Task: estimate the LAK with a full core hole on r2SCAN geometries result for an O atom (neighbours Zn at 2.02 Å (which has 4 O), In at 2.13 Å (5 O), In at 2.14 Å (6 O), In at 2.27 Å (6 O)) in glassy InGaZnO4 (non-defective cell, melt-quench realization 2, spectrum broadened by 1 eV, photon energies calibrated using the experimental ZnO peak) (remark: not checked against measurements; a learned potential made the glass).
Answer: peak cross-section of the O K-edge absorption (1st of 5 peaks) 0.95 Mb, peak cross-section of the O K-edge absorption (2nd of 5 peaks) 0.85 Mb, peak cross-section of the O K-edge absorption (3rd of 5 peaks) 0.91 Mb, peak cross-section of the O K-edge absorption (4th of 5 peaks) 0.41 Mb and peak cross-section of the O K-edge absorption (5th of 5 peaks) 0.36 Mb